Simulation summary

* Ti3MoSi4 [Pm], +3% uniaxial strain along [010]: PBE largest Mo–ligand distance in the first coordination shell 2.677 Å, average lateral strain -1.012 %
* CsTmCrO₄ [Imm2]: PBE+U volume 22 Å^3/atom
* Hg₂STe [P4/mmm]: MACE-MPA-0 (machine-learned potential) formation enthalpy 0.0 eV/atom
* Tl₂OsBr₆ [Fm-3m], cell parameters taken from K₂OsBr₆: r2SCAN net spin moment 0.2 Bohr magnetons per atom